HfCo₄Ge₆ (space group I4̄2m) was studied in r2SCAN, where its lattice constant a equals 6.142 Å, its lattice constant c equals 8.529 Å, its density equals 8.774 g/cm³, its mean distance to the nearest neighbour equals 2.341 Å and its shortest distance between two atoms equals 2.289 Å.

Substitutional Al on the Sn site (Al_Sn) (next to 6 In and 6 Sn) in In₇Sn₅ (space group Pmm2) (20% Al-doped) was studied in PBEsol (remark: doubtful), where its density of states within about 0.4 eV of the Fermi level equals 0.449 states/eV per atom.